Calculated properties

crystal & space group & system & functional & remark & result \\
\hline
Nb$_5$Pt$_4$Cu & #123 & (1 1 0) facet, 3.9 Å film & SG4 & doubtful & average DOS within approximately ±0.2 eV of the Fermi level 1.213 states/eV per atom \\
TaNb$_2$Mo$_5$C$_8$ & #6 & - & DFT (PBEsol) & - & average DOS within approximately ±0.4 eV of the Fermi level 0.467 states/eV per atom; highest Γ-point phonon frequency of the simulation cell 726.4 1/cm; mixing enthalpy with respect to Fmm2 Ta$_3$NbC$_4$ and Fmm2 NbMo$_3$C$_4$ -0.367 meV atom⁻¹ \\
RhCo$_2$Ni & #139 & (1 0 0) facet, 5.4 Å film & vdW-DF2 & - & average DOS within approximately ±0.2 eV of the Fermi level 1.626 states/eV per atom; DOS spin polarization near E$_F$ -59.63 %; highest spin moment of any atom 1.895 μB \\
TaSi$_3$C$_4$ & #38 & - & DFT (r2SCAN) & - & unit-cell parameter a 3.146 Å; unit cell dimension b 6.414 Å; unit cell dimension c 9.021 Å \\
ZrZn$_3$ & #194 & (0001) facet, 6.5 Å film & DFT (r2SCAN) & - & nearest-neighbor distance averaged over all atoms 2.703 Å; extent of the slab's atomic coordinates along the surface normal 4.431 Å; smallest interatomic separation 2.670 Å \\
MgAl2O4 & Cmcm & Au substituting for Al, 1 in 12 & hybrid DFT (HSE06) & - & calculated largest gap near E$_F$ 3.085 eV; calculated highest occupied to lowest unoccupied eigenvalue gap 1.856 eV \\
TiTa$_2$AlC$_2$ & #194 & Sn replacing Al ($\mathrm{Sn_{Al}}$), 1 in 8 & BEEF-vdW & - & average DOS within approximately ±0.4 eV of the Fermi level 0.295 states/eV per atom \\
IrCo4Ni3 & P3m1 & (11-20) surface, 6.3 Å film & hybrid DFT (HSE06) & doubtful: the cells may be in different spin or electronic states, so their differences needn't come from the stated change & average DOS within approximately ±0.2 eV of the Fermi level 0.223 states/eV per atom; DOS spin polarization near E$_F$ 22.40 %; highest spin moment of any atom 2.260 μB \\
cubic TiAl$_3$ & - & Mg replacing Ti ($\mathrm{Mg_{Ti}}$), 1 in 8 & DFT (PBEsol) & - & ΔE$_{sub}$ 1.73 eV \\
L10 TaIr & - & Nb replacing Ta ($\mathrm{Nb_{Ta}}$), 6.25% Nb & DFT (PBEsol) & - & average DOS within approximately ±0.4 eV of the Fermi level 0.743 states/eV per atom \\
Ag4TiSe4 & I-42m & - & N12-SX & - & calculated largest gap near E$_F$ 1.897 eV; calculated highest occupied to lowest unoccupied eigenvalue gap 1.897 eV \\
Hf$_2$IrPd & - & (001)-oriented film, about 9 Å thick (on the ordered crystal's own axes), with Rh for the outermost Ir & DFT (LDA) & - & work function Φ 3.95 eV \\
beta-Nb$_2$C & - & Ti replacing Nb ($\mathrm{Ti_{Nb}}$), 1 in 18 & DFT (r2SCAN) & - & unit-cell parameter a 5.420 Å; unit cell dimension c 4.947 Å; mean distance between the dopant and its 3 nearest neighbours 2.161 Å; lattice volume change on a per-atom basis -0.373 % \\
Ce$_4$Rh$_{12}$Si & #229 & neutral Rh-on-Ce antisite defect ($\mathrm{Rh_{Ce}}$), 34-atom cell & DFT (PBEsol) & - & average DOS within approximately ±0.4 eV of the Fermi level 1.089 states/eV per atom \\
Rh$_5$Co & #164 & (10$\bar{1}$0) facet, 4.6 Å film & hybrid DFT (HSE06) & doubtful: it includes the strain energy of another functional's geometry & surface energy 2.08 J/m^2 \\
ordered Sc$_{0.5}$Ga$_{0.25}$Al$_{0.25}$N & #10 & - & DFT (LDA) & - & calculated largest gap near E$_F$ 0.969 eV; calculated highest occupied to lowest unoccupied eigenvalue gap 0.969 eV \\
PbCd2Hg2Se5 & P1 & neutral Hg-on-Se antisite (next to 3 Cd and 1 Hg), 30-atom cell, from the pure elements & AM05 & doubtful: it includes the strain energy of another functional's geometry & ΔE$_f$ 2.09 eV \\
HfVMnSi$_2$ & #12 & - & DFT (r2SCAN) & - & net spin moment 0.31 μB per atom \\
Hf$_2$NbCN$_2$ & #107 & (1 1 0) facet, 11.2 Å film & DFT (PBEsol) & - & surface energy 1.67 J/m^2 \\
Ti$_4$CrWGa$_4$ & #83 & - & TM & - & average DOS within approximately ±0.4 eV of the Fermi level 0.634 states/eV per atom; DOS spin polarization near E$_F$ -19.54 %; highest spin moment of any atom 2.782 μB; mixing enthalpy with respect to P4/mbm Ti$_2$CrGa$_2$ and P4/mbm Ti$_2$WGa$_2$ -16.08 meV atom⁻¹ \\
Mo$_2$CoNi & #139 & - & DFT (LDA) & - & average DOS within approximately ±0.2 eV of the Fermi level 0.967 states/eV per atom; ⟨v$_F$⟩ 3.403 10⁵ m/s; highest spin moment of any atom 0.001 μB \\
ordered BeZn$_2$Se$_{0.5}$Te$_{2.5}$ & #8 & - & hybrid DFT (HSE06) & - & calculated largest gap near E$_F$ 2.256 eV; calculated highest occupied to lowest unoccupied eigenvalue gap 2.256 eV \\
ordered Mn$_2$Ga$_{0.5}$Al$_{0.5}$ & #65 & (1 0 0) facet, 3.9 Å film & DFT (r2SCAN) & - & nearest-neighbor distance averaged over all atoms 2.469 Å; extent of the slab's atomic coordinates along the surface normal 3.338 Å; smallest interatomic separation 2.456 Å \\
V$_3$AsN & #63 & - & PET-OMAD-S (machine-learned potential) & - & atomic volume 11.6 Å^3/atom \\